HSE06 ΔSCF on r²SCAN+rVV10 geometries gives an N atom (bonded to 2 C and Hf) of adsorbed HfCp(NMe2)3 (with a ligand detached from its metal) on bare AlN(10-10) (coverage 0.59 per nm²) (remark: not checked against measurements; partly dissociated, with a bond stretched by over 18%; at best metastable, as a reacted form is lower) a core-level N 1s binding-energy shift (relative to N bonded to 2 C and Hf in gaseous HfCp(NMe2)3, a mean over 3 such atoms) of 0.21 eV.

HSE06 ΔSCF on r²SCAN+rVV10 geometries gives an N atom (bonded to 2 H and N, and to Hf of the surface; one of 2 alike) of intact adsorbed N2H4 on amorphous HfO2 with 6.7 F per nm² (coverage 0.84 per nm²) (remark: not checked against measurements; one small patch, and a learned potential made the glass; the surface is metastable, as it has a lower form; a bond of the surface opens) a core-level N 1s binding-energy shift (relative to N bonded to 2 H and N in gaseous N2H4) of 1.56 eV.

PBEsol ΔSCF on r²SCAN+rVV10 geometries gives an N atom (bonded to 3 Si, and to Zr of the surface) of intact adsorbed trisilylamine on ZrO₂(1̄11) (monoclinic, clean surface) (0.75 nm⁻² coverage) (remark: not checked against measurements; at best metastable, as a reacted form is lower) a core-level N 1s binding-energy shift (relative to N bonded to 3 Si in gaseous SiH3(NSi2H6)) of -1.45 eV.

r²SCAN ΔSCF gives the Mg-H pair (Mg(B)–Hᵢ) in h-BN (at the measured lattice, charge 0, atom: N with 2 B at 1.39 to 1.40 Å and 1 Mg at 1.91 Å, 1.6 Å from the defect) (remark: such values missed their lab check) a core-level N 1s binding-energy shift (relative to the perfect crystal) of -2.23 eV, an initial-state part of the N 1s shift (relative to the perfect crystal) of -2.15 eV and a final-state (screening) part of the N 1s shift (relative to the perfect crystal) of -0.08 eV.